Task: estimate the r2SCAN+U+rVV10 result for RbTlNiBr4 [P21/m].
Answer: Ni spin moment magnitude (with SOC) 1.63 μ_B

Task: estimate the DFT-r2SCAN result for TiVRu2 [Fm-3m].
Answer: ħω_p 3.15 eV, rms Fermi velocity ⟨v_F²⟩^(1/2) 2.70 ×10⁵ m/s and electrical resistivity times electron MFP 15.0 ×10⁻¹⁶ Ω m²

Q: What does DFT-r2SCAN give for AuNi4Yb [F-43m, No. 216]?
A: The minimum Ni–Ni interatomic distance is 2.42 Å, the dNN(Ni–Au) is 2.86 Å and the dNN(Yb–Ni) is 2.86 Å.

Task: estimate the DFT-r2SCAN result for AuPd8Sc2 [C2/m, No. 12].
Answer: mean atoms-in-molecules (AIM) basin volume for Sc 9.9 Å³, mean atoms-in-molecules (AIM) basin volume for Pd 17.2 Å³ and mean atoms-in-molecules (AIM) basin volume for Au 18.1 Å³

Task: estimate the DFT-r2SCAN result for Pt6Cu5Sn [Immm].
Answer: dNN(Pt–Cu) 2.59 Å and dNN(Pt–Sn) 2.71 Å

Q: What does DFT-HSE06 give for ZnGe2Br6 [C2/c, No. 15]?
A: The computed Eg is 2.94 eV.

Task: estimate the r2SCAN+rVV10 result for BaSn4Sb2 [R-3m].
Answer: dNN(Sn–Sb) 2.94 Å and dNN(Ba–Sb) 3.54 Å

Q: What does DFT-r2SCAN give for PdZr6Ge2 [P-62m, No. 189]?
A: The small-sphere absorption in water over the 400–700 nm range is 16 μm²/μm³ and the small-sphere absorption in water over the 700–1350 nm range is 4.7 μm²/μm³.